Calculated properties

crystal; symmetry; theory; enthalpy of formation [eV/atom]
monoclinic InCsI2; No. 15; r2SCAN; -1.25